{"compound": "RhPt2Ge4", "space_group": "C2/m", "method": "PBEsol", "DOS within ~0.2 eV of EF [states/eV per atom]": 0.250}